Computed values

Au3 Ba2 Bi5 (Ibam, orthorhombic) by r2SCAN+rVV10 => occupation n_5p per Ba atom 6.0, occupied Ba 5p band centre relative to EF -14.24 eV, occupation n_5d per Au atom 9.7, occupied Au 5d band centre relative to EF -4.76 eV, occupation n_6s per Bi atom 1.9, occupied Bi 6s band centre relative to EF -11.03 eV